{"compound": "underdense amorphous InGaZnO4 of density 5.24 g/cm³", "system": "Ga atom (with a share of the trapped electrons; neighbours O at 1.88, 1.90 and 1.96 Å; nearest metal Zn at 2.51 Å; 1.62 Å from the defect) at an O vacancy (charge 0; the missing O was bonded to 2 In, 1 Ga and 1 Zn; nearest metals Ga at 1.6 Å, Zn at 1.7 Å, In at 2.5 Å, In at 3.2 Å and Ga at 3.8 Å)", "method": "HSE06 on r2SCAN geometries", "remark": "such values missed their lab check; a learned potential made the glass", "quadrupole coupling C_Q of ⁷¹Ga [MHz]": -21.9, "field-gradient asymmetry η": 0.58}